DFT results

| Formula | Space group | System | Method | Result | measured |
|---|---|---|---|---|---|
| tetragonal TaTiRu4Rh2 | No. 123 | - | BEEF-vdW | average DOS within approximately ±0.2 eV of the Fermi level 1.133 states/eV per atom | - |
| tetragonal Mg2SiO4 | No. 122 | under 6 GPa pressure | DD-r2SCANH | calculated bandgap 9.33 eV | Mg2SiO4 (forsterite, Pnma) at ambient pressure: band gap 8.7 eV (300 K, normal-incidence specular reflectance) |
| Rh5Cd | P4/mmm | +1.2% uniaxial strain along [110] | DFT (PBEsol) | average DOS within approximately ±0.2 eV of the Fermi level 1.299 states/eV per atom; strain-induced change in total energy 1.716 meV atom⁻¹; applied uniaxial stress (σ > 0 for tension) 3.091 GPa | - |
| orthorhombic B3N2P | No. 44 | (100) plane strained biaxially by +3.6% | evGW0@r2SCAN | calculated smallest valence-to-conduction band gap at the same k-point 1.441 eV | - |